Simulation summary

Calculations on Rb2AgSbO4 in P21/m (on the lattice of Rb2AgAsO4) with PBEsol (remark: doubtful) yield a harmonic mean of the directional hole effective masses of 1.811 mₑ.